{"compound": "diamond cubic Si", "space_group": "Fd-3m", "system": "In on Si's site next to Sn on Si's site, charge 0, spin 1/2, about C3v symmetry, nucleus: Si with 4 Si at 2.34 to 2.36 Å, 7.87 Å from the atom with the most spin, mean of 3 alike", "method": "HSE06 hybrid DFT", "remark": "the isotropic part lacks core polarization", "A_iso(²⁹Si) [MHz]": -5.43, "anisotropic ²⁹Si hyperfine constant b (A∥ = a + 2b) [MHz]": -1.88}
{"compound": "α-quartz O2Si", "space_group": "#154", "system": "complex of Sn incorporated on the Si sublattice and an O vacancy (Sn_{Si}–V_{O}), charge +1, spin 1/2, about C1 symmetry, nucleus: Si with 4 O at 1.60 to 1.62 Å, 3.31 Å from the atom with the most spin", "method": "DD-PBE0 on HSE06 geometries", "remark": "this charge is never the stable one; the isotropic part lacks core polarization", "A_iso(²⁹Si) [MHz]": -21.1, "anisotropic ²⁹Si hyperfine constant b (A∥ = a + 2b) [MHz]": -1.97}
{"compound": "4H-CSi", "space_group": "#186", "system": "complex of B incorporated on the C sublattice and B incorporated on the C sublattice (B_{C}–B_{C}), 4H polytype, charge +1, spin 1/2, on the quasi-cubic site of C and the quasi-cubic site of C, about C1 symmetry, nucleus: Si with 2 C at 1.83 to 1.84 Å and 2 B at 1.97 to 1.98 Å, 1.98 Å from the atom with the most spin", "method": "DD-PBE0 on HSE06 geometries", "remark": "probably depends on the cell's size; the isotropic part lacks core polarization", "A_iso(²⁹Si) [MHz]": 10.4, "anisotropic ²⁹Si hyperfine constant b (A∥ = a + 2b) [MHz]": 2.37}
{"compound": "bixbyite In2O3", "system": "complex of N incorporated on the O sublattice and Si incorporated on the In sublattice (N_{O}–Si_{In}), charge +1, spin 1/2, on the In site with 6 O at a mean 2.19 Å, about C1 symmetry, nucleus: Si with 4 O at 1.68 to 1.69 Å, part of the defect, 2.82 Å from the atom with the most spin", "method": "HSE06 hybrid DFT", "remark": "this charge is never the stable one; the isotropic part lacks core polarization", "A_iso(²⁹Si) [MHz]": 7.02, "anisotropic ²⁹Si hyperfine constant b (A∥ = a + 2b) [MHz]": -0.32}
{"compound": "beta-N4Si3", "system": "complex of C incorporated on the N sublattice and Ge incorporated on the Si sublattice (C_{N}–Ge_{Si}), charge 0, spin 1/2, on the N site with 3 Si at a mean 1.73 Å, about Cs symmetry, nucleus: Si with 3 N at 1.73 Å and 1 C at 1.80 Å, 1.8 Å from the atom with the most spin, mean of 2 alike", "method": "DD-PBE0 on HSE06 geometries", "remark": "the isotropic part lacks core polarization", "A_iso(²⁹Si) [MHz]": 37.5, "anisotropic ²⁹Si hyperfine constant b (A∥ = a + 2b) [MHz]": -1.27}
{"compound": "orthorhombic N2OSi2", "space_group": "#36", "system": "complex of an O-on-N antisite and a N vacancy (O_{N}–V_{N}), charge -1, spin 1/2, about C1 symmetry, nucleus: Si with 1 O at 1.64 Å and 3 N at 1.69 to 1.75 Å, 3.31 Å from the atom with the most spin", "method": "PBEsol on HSE06 geometries", "remark": "the isotropic part lacks core polarization", "A_iso(²⁹Si) [MHz]": -66.0, "anisotropic ²⁹Si hyperfine constant b (A∥ = a + 2b) [MHz]": -3.40}